Computed values

formula; method; remark; result
Pb(100)/MoSe2 monolayer junction; r2SCAN+rVV10 with HSE06 band edges; this method failed a lab check: a barrier's change between two contacts, against spectra; "Schottky barrier height for electrons 0.512 eV; Schottky barrier height for holes 1.293 eV"
film of BaZrO3(100) on TeO3(10-11); r2SCAN+rVV10 with HSE06 band edges; -; "ΔE_v (BaZrO3 relative to TeO3) 1.38 eV; ΔE_c (BaZrO3 relative to TeO3) 2.92 eV"